{"compound": "Sc8Bi3AsTe4", "space_group": "R-3m", "system": "P substituting for Te (site 1 of 2), 1 in 8", "method": "DFT (PBEsol)", "electronic DOS in a window of about ±0.4 eV centered on the Fermi energy [states/eV per atom]": 0.496}
{"compound": "MnBiO4", "space_group": "No. 65", "system": "(010) slab, film 13.5 angstroms in thickness", "method": "DFT (PBEsol)", "electronic DOS in a window of about ±0.2 eV centered on the Fermi energy [states/eV per atom]": 0.300, "near-EF spin polarization [%]": 27.20, "max. atomic spin moment ms [μB]": 2.690}
{"compound": "Au2Zn3", "space_group": "No. 164", "method": "DFT (r2SCAN)", "formation energy from the elements [eV atom⁻¹]": -0.21}
{"compound": "Cd6S5Se", "space_group": "No. 21", "system": "neutral Se-on-S antisite defect (Se_S) (site 2 of 3), 24 atoms per supercell, pure elements as reference", "method": "hybrid DFT (HSE06)", "remark": "doubtful: it includes the strain energy of another functional's geometry", "energy of formation [eV]": 0.03}
{"compound": "BaRh2GaAs", "space_group": "No. 107", "system": "substitutional Pb impurity at the As site (Pb_As), substitution level 1/5", "method": "hybrid DFT (HSE06)", "remark": "doubtful: it includes the strain energy of another functional's geometry", "substitutional energy [eV]": 1.73}
{"compound": "YMoN3", "space_group": "No. 26", "method": "GW (G₀W₀@PBEsol)", "calculated bandgap [eV]": 1.92}
{"compound": "PtTeSe4", "space_group": "No. 2", "system": "two-dimensional crystal, thickness of 3 layers", "method": "rVV10", "remark": "doubtful: the gap is so narrow that the bands may be inverted", "reciprocal of the direction-averaged inverse hole effective mass [mₑ]": 0.431}
{"compound": "ordered LiTa2.5Nb0.5O8", "space_group": "No. 7", "method": "DFT (r2SCAN)", "density [g/cc]": 7.666, "average nearest-neighbor distance [angstrom]": 1.909, "lattice parameter a [angstrom]": 7.492, "lattice constant b [angstrom]": 5.041, "cell length c [angstrom]": 15.24, "conventional-cell β [°]": 107.4}
{"compound": "SrPdCuGe2", "space_group": "No. 119", "system": "(100) slab, film 4.3 angstroms in thickness", "method": "DFT (PBEsol)", "calculated bandgap [eV]": 0.00}
{"compound": "Ag3Te", "space_group": "No. 139", "system": "(100) slab, film 10.7 angstroms in thickness", "method": "DFT (PBEsol)", "electronic DOS in a window of about ±0.2 eV centered on the Fermi energy [states/eV per atom]": 0.182}
{"compound": "Hf2ZrS4Te2", "space_group": "P-3m1", "system": "neutral Te vacancy, 36-atom cell", "method": "r2SCAN+D3(BJ)", "average displacement of first-nearest-neighbor atoms away from the defect site [angstrom]": -0.007, "maximum host-atom displacement Δr_max [angstrom]": 0.054}
{"compound": "SrAgBiSe3", "space_group": "No. 11", "system": "(010) slab, film 6.3 angstroms in thickness", "method": "HISS+SOC", "ionization potential [eV]": 5.36}
{"compound": "Pt2AgGa2", "space_group": "No. 127", "system": "(101) slab, film 10.5 angstroms in thickness", "method": "DFT (r2SCAN)", "electronic DOS in a window of about ±0.2 eV centered on the Fermi energy [states/eV per atom]": 0.327}
{"compound": "ordered Sr0.5Ca0.5ZnSi", "space_group": "No. 164", "method": "hybrid DFT (HSE06)", "electronic DOS in a window of about ±0.4 eV centered on the Fermi energy [states/eV per atom]": 0.176}
{"compound": "Cs4SrSn3Se9", "space_group": "R3", "system": "neutral Cs vacancy (8-fold site), 34-atom cell, from the pure elements", "method": "SevenNet-l3i5+D3(BJ) (machine-learned potential)", "energy of formation [eV]": 3.00}
{"compound": "Pt5Ni", "space_group": "No. 6", "method": "DFT (r2SCAN)", "remark": "doubtful", "volume per atom [A^3/atom]": 15.0}